the aqueous equilibrium [Pd(C3H2O4)(H2O)2] ⇌ [Pd(C3H2O4)(OH)(H2O)]⁻ + H⁺, ligand, in any protonation state: malonate by DLPNO-CCSD(T)/CBS//B3LYP-D4 plus ωB97M-V/SMD solvation with no outer waters and a literature proton hydration energy (remark: the same calculation in ωB97M-V/SMD missed its lab check; the method's mean absolute error on like measurements is 4.4 log units) -> pKa (25 °C) 6.6
bare TiO₂ anatase (101) surface, surface Ti atom (bonded to 4 O, and to N of the adsorbate; 0.9 Å below the adsorbate-free surface's top heavy atom) beside the adsorbed product of the step Hf(NMe2)3* → Hf(NMe2)2* + NMe2* (earlier: Hf(NMe2)4 dissociates at its bond to NMe2), coverage 0.86 per nm² by r²SCAN+rVV10 (remark: the product may have lower forms) -> min. Ti-O bond distance 1.86 Å, Ti-O bond length (max) 2.02 Å, Ti–N bond length to the adsorbate 1.91 Å
Ga₂O₃ in the amorphous state, O atom (bonded to 3 Ga; 1.91 Å from the defect) at interstitial H (charge +1; as a hydroxyl; nearest metals Ga at 2.5 Å, Ga at 2.5 Å, Ga at 2.6 Å, Ga at 2.8 Å and Ga at 2.8 Å) by HSE06 on r²SCAN geometries (remark: such values missed their lab check; a learned potential made the glass) -> ¹⁷O quadrupole coupling constant (C_Q) 5.41 MHz
wurtzite BeO in P63mc, N migration by the vacancy mechanism, path: the lowest for long-range travel within one plane, on O's site, paired with a vacancy of O, charge -1 by DFT-r2SCAN (remark: a rival form or path lies close; not checked against measurements) -> activation energy for migration under hydrostatic strain, volume change -1.5% 5.030 eV, activation energy for migration under hydrostatic strain, volume change +1.5% 4.838 eV, migration barrier Em (ε_biaxial = -2%, (001) plane) 5.214 eV, migration barrier Em (ε_biaxial = +2%, (001) plane) 4.660 eV, migration energy at -1% strain under uniaxial stress along [100], most favorable orientation 4.929 eV, migration energy at +1% strain under uniaxial stress along [100], most favorable orientation 4.847 eV
wurtzite ZnO, strontium-for-zinc substitution, neutral, 1e20 defects/cm³ by r²SCAN + T-matrix and Boltzmann transport (remark: this method missed its lab check) -> avg. phonon-defect relaxation rate 1/τ_def (f = 1.5 THz) 34 ns⁻¹, avg. phonon-defect relaxation rate 1/τ_def (f = 2 THz) 130 ns⁻¹, avg. phonon-defect relaxation rate 1/τ_def (f = 3 THz) 49 ns⁻¹, avg. phonon-defect relaxation rate 1/τ_def (f = 4 THz) 30 ns⁻¹
Zn and Hf co-doped wurtzite Al₀.₇₅Sc₀.₂₅N (4.17% and 4.17% of cation sites, respectively), stress-free, one quasi-random Al32Sc12Hf2Zn2N48 cell, uniform polarization reversal through the layered hexagonal structure by r²SCAN+rVV10 -> volume per cation at the transition state 21.90 Å³, c/a at the transition state 1.291, calculated VBM–CBM gap (at the transition state) 2.25 eV
amorphous Hf2Si2O5N2, reaction Hf-O + NH3 → Hf-NH2 + H-O of one molecule with one Hf-O bond, at one 2.03 Å bond picked as typical, with the attacked Hf bonded to 5 O and 1 N, and the leaving O to 1 Si and 2 Hf at angles of 84° and 131° to the bond by r²SCAN+rVV10 (remark: not checked against measurements; a learned potential made the glass; other bonds change too; the search is unsure in glasses with a metal) -> reactant complex energy with respect to the isolated molecule and the empty glass 0.11 eV
amorphous ternary oxide containing indium and gallium in a mole ratio of 1 to 5, O atom (bonded to 3 Ga at 1.83 to 1.95 Å) (the highest in coupling of 3 such), defect-free, quenched sample 7 by DFT-r2SCAN (remark: such values missed their lab check; a learned potential made the glass; the sign means little, as η is near 1) -> ¹⁷O quadrupole coupling constant (C_Q) 5.67 MHz, quadrupolar asymmetry 0.91